RuAl(110) (clean surface), Cl atom (bonded to Al and 2 Ru of the surface) of reacted SiH3Cl (split into SiH (on Ru), 2 × H (on Ru) and Cl (on Al and Ru)), adsorption density 1.00 nm⁻²
functional: RPBE ΔSCF on r²SCAN+rVV10 geometries
remark: its lab check passed, but had no case like this; other products may be lower
Cl 2p3/2 core-level binding energy relative to E_F (calibrated against one experimental peak): 198.92 eV

amorphous HfO2 surface with OH at an areal density of 6.7 nm⁻², Cl atom (in ClMoO2; bonded to Mo; accepting an H bond from O) of the adsorbed product of the step O-H* + MoO2Cl2 → O-MoO2Cl* + HCl, adsorption density 0.84 nm⁻²
functional: PBEsol ΔSCF on r²SCAN+rVV10 geometries
remark: its lab check passed, but had no case like this; one small patch, and a learned potential made the glass; the product may have lower forms
Cl 2p3/2 binding energy (referenced to the vacuum level of the adsorbate-free surface, calibrated to one measured line): 203.25 eV

(101) face of alpha-cristobalite SiO2 carrying 4.9 hydroxyls per square nanometre as single silanols, Cl atom (in Cl2HHf; bonded to Hf; one of 2 alike) of the adsorbed product of the step O-HfCl3* + H2 → O-HfHCl2* + HCl (earlier: HfCl4 binds at O-H and loses Cl as HCl), adsorption density 0.61 nm⁻²
functional: PBEsol ΔSCF on r²SCAN+rVV10 geometries
remark: its lab check passed, but had no case like this; the product may have lower forms
Cl 2p3/2 binding energy (referenced to the vacuum level of the adsorbate-free surface, calibrated to one measured line): 204.66 eV

bare β-Si3N4 (0001) surface, Cl atom (bonded to Zr) of intact adsorbed ZrCl4, adsorption density 0.67 nm⁻²
functional: HSE06 ΔSCF on r²SCAN+rVV10 geometries
remark: its lab check passed, but had no case like this; the surface is metastable, as it has a lower form
Cl 2p3/2 binding energy (referenced to the vacuum level of the adsorbate-free surface, calibrated to one measured line): 203.76 eV